{"compound": "Al2BP3", "space_group": "I-4m2", "system": "shear strain of +6.75% between the [001] and [110] directions", "method": "PET-OMat-S (machine-learned potential)", "energy relative to the unstrained cell [meV/atom]": 17.31, "shear stress [GPa]": 4.562}
{"compound": "MgCdSTe", "space_group": "P3m1", "system": "ε_[0001] = -0.5%, uniaxial", "method": "optPBE-vdW", "energy relative to the unstrained cell [meV/atom]": 0.150, "uniaxial stress, positive in tension [GPa]": -0.273}
{"compound": "Ba2Sb", "space_group": "I4/mmm", "system": "-0.5% uniaxial strain along [110]", "method": "r2SCAN", "energy relative to the unstrained cell [meV/atom]": 0.124, "uniaxial stress, positive in tension [GPa]": -0.207}
{"compound": "Pb3Sn2Se4Te", "space_group": "R3m", "system": "shear strain of +4.5% between the [0001] and [1-100] directions", "method": "HSE06", "remark": "doubtful: the cells may differ in a second way, such as a distortion that only some of them made, so their differences needn't come from the stated change", "energy relative to the unstrained cell [meV/atom]": 5.249, "shear stress [GPa]": 1.584}
{"compound": "HfO2", "space_group": "Pca21", "system": "-2% biaxial strain in the (100) plane", "method": "r2SCAN", "energy relative to the unstrained cell [meV/atom]": 12.57, "mean in-plane stress, positive in tension [GPa]": -9.001}
{"compound": "GeSi6C", "space_group": "R3m", "system": "+1.6% uniaxial strain along [1-100]", "method": "HSE06", "energy relative to the unstrained cell [meV/atom]": 2.389, "uniaxial stress, positive in tension [GPa]": 2.673}
{"compound": "In2Ga4AlP7 (indium gallium aluminum phosphide)", "space_group": "Imm2", "system": "ε_[100] = +2%, uniaxial", "method": "GFN1-xTB (tight binding)", "energy relative to the unstrained cell [meV/atom]": 2.563, "uniaxial stress, positive in tension [GPa]": 1.770}
{"compound": "rhombohedral Al4C3", "space_group": "R-3m", "system": "-1.5% biaxial strain in the (11-20) plane", "method": "r2SCAN", "energy relative to the unstrained cell [meV/atom]": 6.324, "mean in-plane stress, positive in tension [GPa]": -6.010}
{"compound": "MgCd3SeTe3", "space_group": "Pmm2", "system": "uniaxial [010] strain of +2%, laterally clamped", "method": "PBEsol", "energy relative to the unstrained cell [meV/atom]": 2.644, "uniaxial stress, positive in tension [GPa]": 1.302}
{"compound": "Sc2GaN3", "space_group": "I4/mmm", "system": "+2% biaxial strain in the (001) plane, other dimensions held", "method": "PBEsol", "energy relative to the unstrained cell [meV/atom]": 11.49, "mean in-plane stress, positive in tension [GPa]": 8.566}
{"compound": "BaTeSe2", "space_group": "P4mm", "system": "ε_biax = -2% in the (001) plane", "method": "BEEF-vdW", "energy relative to the unstrained cell [meV/atom]": 10.60, "mean in-plane stress, positive in tension [GPa]": -2.663}
{"compound": "ScInS2 (scandium indium sulfide)", "space_group": "R3m", "system": "ε_biax = -1.2% in the (0001) plane", "method": "PBEsol", "energy relative to the unstrained cell [meV/atom]": 2.270, "mean in-plane stress, positive in tension [GPa]": -1.358}
{"compound": "TiSiC2", "space_group": "P-4m2", "system": "ε_[110] = -0.5%, uniaxial", "method": "r2SCAN", "energy relative to the unstrained cell [meV/atom]": 0.101, "uniaxial stress, positive in tension [GPa]": -0.520}
{"compound": "MgZnSSe", "space_group": "R3m", "system": "ε_biax = +1.5% in the (10-10) plane", "method": "LDA", "energy relative to the unstrained cell [meV/atom]": 3.137, "mean in-plane stress, positive in tension [GPa]": 1.517}
{"compound": "4H-SnS2", "system": "uniaxial [11-20] strain of -3.6%, laterally clamped", "method": "r²SCAN+D3(BJ)", "energy relative to the unstrained cell [meV/atom]": 14.16, "uniaxial stress, positive in tension [GPa]": -5.631}
{"compound": "MgCdZn2S4 (magnesium cadmium zinc sulfide)", "space_group": "P-42m", "system": "ε_biax = +2% in the (001) plane", "method": "PBEsol", "energy relative to the unstrained cell [meV/atom]": 3.474, "mean in-plane stress, positive in tension [GPa]": 1.280}
{"compound": "ScTaO4 (scandium tantalum oxide)", "space_group": "C2/c", "system": "ε_biax = -2.4% in the (001) plane", "method": "r2SCAN", "energy relative to the unstrained cell [meV/atom]": 11.08, "mean in-plane stress, positive in tension [GPa]": -7.012}
{"compound": "MgHgZn2S4", "space_group": "R3m", "system": "+1.2% biaxial strain in the (0001) plane", "method": "PET-MAD-S 1.6+D3(BJ) (machine-learned potential)", "energy relative to the unstrained cell [meV/atom]": 2.185, "mean in-plane stress, positive in tension [GPa]": 1.335}
{"compound": "antiperovskite Sr3SnO", "space_group": "Pm-3m", "system": "uniaxial [001] strain of +1.6%, laterally clamped", "method": "SCAN", "energy relative to the unstrained cell [meV/atom]": 2.075, "uniaxial stress, positive in tension [GPa]": 1.493}
{"compound": "beta-cristobalite-type GeO2", "space_group": "I-42d", "system": "ε_biax = +2% in the (001) plane", "method": "WC", "energy relative to the unstrained cell [meV/atom]": 0.869, "mean in-plane stress, positive in tension [GPa]": 0.686}
{"compound": "Ag", "space_group": "Fm-3m", "system": "ε_biax = +3% in the (111) plane", "method": "r2SCAN", "remark": "doubtful", "energy relative to the unstrained cell [meV/atom]": 14.45}
{"compound": "Ca3As2P", "space_group": "P-62m", "system": "-0.75% uniaxial strain along [0001]", "method": "SevenNet-0 (machine-learned potential)", "energy relative to the unstrained cell [meV/atom]": 0.253, "uniaxial stress, positive in tension [GPa]": -0.414}
{"compound": "CaWO4 (calcium tungsten oxide)", "space_group": "I41/a", "system": "uniaxial [001] strain of +2%, laterally clamped", "method": "r2SCAN", "energy relative to the unstrained cell [meV/atom]": 2.071, "uniaxial stress, positive in tension [GPa]": 2.490}
{"compound": "AgHg2BSe4", "space_group": "I-4", "system": "+0.8% biaxial strain in the (001) plane", "method": "MACE-MPA-0 (machine-learned potential)", "energy relative to the unstrained cell [meV/atom]": 0.401, "mean in-plane stress, positive in tension [GPa]": 0.316}
{"compound": "Ga2O3", "space_group": "Pbcn", "system": "+2% uniaxial strain along [001]", "method": "r2SCAN", "energy relative to the unstrained cell [meV/atom]": 3.317, "uniaxial stress, positive in tension [GPa]": 5.540}
{"compound": "CuBS2", "space_group": "I-42d", "system": "+2.25% biaxial strain in the (100) plane, other dimensions held", "method": "WC", "energy relative to the unstrained cell [meV/atom]": 11.15, "mean in-plane stress, positive in tension [GPa]": 5.768}
{"compound": "Al2Te5 (aluminum telluride)", "space_group": "Cmc21", "system": "ε_biax = +1% in the (001) plane", "method": "rVV10", "energy relative to the unstrained cell [meV/atom]": 1.071, "mean in-plane stress, positive in tension [GPa]": 0.496}
{"compound": "Ti-Co-Cu compound Ti3Co2Cu", "space_group": "P4/mmm", "system": "+3% biaxial strain in (001), no Poisson relaxation", "method": "PET-OMat-S (machine-learned potential)", "energy relative to the unstrained cell [meV/atom]": 22.30, "mean in-plane stress, positive in tension [GPa]": 8.409}
{"compound": "B2AsSb", "space_group": "R3m", "system": "-3% uniaxial strain along [1-100]", "method": "SOGGA", "energy relative to the unstrained cell [meV/atom]": 11.14, "uniaxial stress, positive in tension [GPa]": -7.604}
{"compound": "In2Si2O7", "space_group": "C2/m", "system": "uniaxial [001] strain of +2%, laterally clamped", "method": "r2SCAN", "energy relative to the unstrained cell [meV/atom]": 3.593, "uniaxial stress, positive in tension [GPa]": 4.762}
{"compound": "NiMoO3 (nickel molybdenum oxide)", "space_group": "R-3", "system": "ε_biax = +1% in the (0001) plane", "method": "PET-OMat-S (machine-learned potential)", "remark": "doubtful: it relaxed to a cell whose proportions differ from the given one's by over 8%", "energy relative to the unstrained cell [meV/atom]": 1.804, "mean in-plane stress, positive in tension [GPa]": 2.570}
{"compound": "Zr-Au-Ga compound ZrAuGa", "space_group": "F-43m", "system": "ε_[001] = +1.5%, uniaxial", "method": "SevenNet-l3i5 (machine-learned potential)", "energy relative to the unstrained cell [meV/atom]": 0.969, "uniaxial stress, positive in tension [GPa]": 0.968}